Calculated properties

Calculations on Sc₂Zn₃Ge [Fmmm] with r²SCAN yield a Ge 4p electron count per atom (filled states) of 3.8 and a Ge 4p-band center vs. EF (occupied states) of -3.17 eV. Calculations on MoPd₄Pt₅ [P4/mmm] with r²SCAN yield a mean atoms-in-molecules (AIM) basin volume for Mo of 12.4 Å3, a mean atoms-in-molecules (AIM) basin volume for Pd of 14.1 Å3 and a mean atoms-in-molecules (AIM) basin volume for Pt of 16.4 Å3. Calculations on Ca₈Bi₅As [I4̄] with r2SCAN+rVV10 yield a resistivity × MFP, worst axis of 46.1 ×10⁻¹⁶ Ω m². Calculations on kuksite (Pb₃Zn₃(TeO₆)(PO₄)₂) with r²SCAN yield a VB1–VB2 splitting of 0.00 eV. Calculations on Ta₃Co₈Al [P3m1] with r²SCAN yield a volume magnetization μ0M of 0.97 T and a spin polarisation at the Fermi level of -34 %. With r2SCAN+U, we obtain for Pb₂CdNpO₆ [P2₁/c] an average Bader charge of Pb of 1.41 e, an average Bader charge of Cd of 1.35 e, an average Bader charge of Np of 2.77 e and an average Bader charge of O of -1.16 e. Calculations on MnInHfS₃ [Cmcm] with r²SCAN yield a d ln M/d ln V of 0.29 and a bulk modulus (K) of 37.6 GPa. With r²SCAN, we obtain for Pt₄Cd₃Al [P4/mmm] a Pt 5d electron count per atom (filled states) of 9.3, a Pt 5d-band center vs. EF (occupied states) of -3.40 eV, a Cd 4d electron count per atom (filled states) of 10, a Cd 4d-band center vs. EF (occupied states) of -9.21 eV, an Al 3p electron count per atom (filled states) of 2.3 and an Al 3p-band center vs. EF (occupied states) of -5.15 eV.